Simulation summary

Compound & Symmetry & Case & Method & Remark & Result \\
\hline
LiYZnP2 & Pmmm & - & DFT (PBEsol) & - & density of states within about 0.2 eV of the Fermi level 0.222 states/eV per atom \\
Ba$_{2}$TiNbO$_{6}$ & No. 123 & using the Sr$_{2}$TiNbO$_{6}$ cell parameters & DFT (PBE) & - & density of states within about 0.2 eV of the Fermi level 0.187 states/eV per atom \\
Pt6InP & P4/mmm & - & DFT (PBE) & - & density of states within about 0.2 eV of the Fermi level 0.728 states/eV per atom \\
NiTeSe & No. 156 & uniaxially strained by +2% along [0001] & DFT (PBEsol) & - & density of states within about 0.2 eV of the Fermi level 0.496 states/eV per atom; mean Fermi velocity 5.453 10⁵ m/s; energy relative to the unstrained cell 1.572 meV/atom; uniaxial stress, positive in tension 1.273 GPa \\
In$_{4}$NP$_{2}$Sb & No. 115 & under +6.75% shear between [001] and [100] & r2SCAN meta-GGA & doubtful & density of states within about 0.2 eV of the Fermi level 0.035 states/eV per atom \\
SnGe & P63/mmc & - & r2SCAN+D3(BJ) & - & density of states within about 0.2 eV of the Fermi level 0.484 states/eV per atom; mean Fermi velocity 10.46 10⁵ m/s \\
1T-TiSe$_{2}$ & - & - & r2SCAN meta-GGA & - & density of states within about 0.2 eV of the Fermi level 0.244 states/eV per atom; mean Fermi velocity 3.919 10⁵ m/s \\
Pb$_{2}$HgSeTe$_{2}$ & No. 164 & - & DFT (PBE) & doubtful & density of states within about 0.2 eV of the Fermi level 0.101 states/eV per atom \\
HfSnSe2Te2 & P3m1 & - & r2SCAN+rVV10 & - & density of states within about 0.2 eV of the Fermi level 0.145 states/eV per atom \\
Ga$_{2}$NP & No. 187 & - & r2SCAN meta-GGA & doubtful & density of states within about 0.2 eV of the Fermi level 0.038 states/eV per atom \\
Au$_{4}$Ge$_{3}$ & No. 166 & - & PBE+D3(BJ) & - & density of states within about 0.2 eV of the Fermi level 0.327 states/eV per atom \\
CeIrSi$_{3}$ & No. 107 & - & DFT (PBEsol) & doubtful & density of states within about 0.2 eV of the Fermi level 1.101 states/eV per atom; spin polarisation near the Fermi level 36.17 % \\
HfTaSi$_{2}$ & No. 166 & - & LAK & - & density of states within about 0.2 eV of the Fermi level 0.478 states/eV per atom; mean Fermi velocity 5.219 10⁵ m/s \\
GaAl$_{3}$As$_{4}$ & No. 164 & -1.2% (11$\bar{2}$0) biaxial strain & DFT (PBEsol) & - & density of states within about 0.2 eV of the Fermi level 0.291 states/eV per atom; energy relative to the unstrained cell 2.166 meV/atom; mean in-plane stress, positive in tension -1.577 GPa \\
AlCu & No. 59 & +3.6% (010) biaxial strain & DFT (PBEsol) & - & density of states within about 0.2 eV of the Fermi level 0.289 states/eV per atom; mean Fermi velocity 8.343 10⁵ m/s \\
CaAu$_{5}$ & No. 216 & -1% (111) biaxial strain & r2SCAN meta-GGA & - & density of states within about 0.2 eV of the Fermi level 0.302 states/eV per atom \\
Mn$_{2}$Ni$_{4}$PbGa & No. 166 & - & DFT-LDA & - & density of states within about 0.2 eV of the Fermi level 0.634 states/eV per atom; spin polarisation near the Fermi level -20.14 %; largest spin moment on one atom 3.212 μB \\
BaMg$_{4}$Si$_{3}$ & No. 123 & - & r2SCAN+rVV10 & - & density of states within about 0.2 eV of the Fermi level 0.109 states/eV per atom; shear modulus (Hill average) 48.11 GPa; Young's modulus (Hill average) 112.4 GPa; elastic constant C11 119.7 GPa; elastic constant C12 23.62 GPa; elastic constant C13 28.00 GPa \\
fluorite-type CoSi$_{2}$ & - & uniaxially strained by +2.4% along [111], zero transverse strain & DFT (PBE) & - & density of states within about 0.2 eV of the Fermi level 0.349 states/eV per atom; mean Fermi velocity 7.359 10⁵ m/s \\
bcc In & - & uniaxially strained by +1% along [111] & MS2 & - & density of states within about 0.2 eV of the Fermi level 0.448 states/eV per atom; mean Fermi velocity 15.76 10⁵ m/s; energy relative to the unstrained cell 0.397 meV/atom; uniaxial stress, positive in tension 0.383 GPa \\
Fe$_{2}$CoPd & No. 123 & under +1.5% shear between [100] and [001] & WC & - & density of states within about 0.2 eV of the Fermi level 0.967 states/eV per atom; mean Fermi velocity 3.583 10⁵ m/s; spin polarisation near the Fermi level -62.04 %; largest spin moment on one atom 2.735 μB \\
Mo$_{2}$VS$_{4}$Se$_{2}$ & - & 2D slab & DFT (PBE) & - & density of states within about 0.2 eV of the Fermi level 0.511 states/eV per atom \\
VHfS$_{2}$Se$_{2}$ & - & 2D slab, uniaxially strained by -1% along a shortest lattice vector & DFT (PBE) & - & density of states within about 0.2 eV of the Fermi level 0.374 states/eV per atom; spin polarisation near the Fermi level 75.86 %; largest spin moment on one atom 1.407 μB \\
layered LiNiO$_{2}$ & No. 166 & +1.5% (0001) biaxial strain & DFT (PBEsol) & doubtful: the average over energy may be far from the value at the Fermi level itself, and can even change the other way & density of states within about 0.2 eV of the Fermi level 0.601 states/eV per atom \\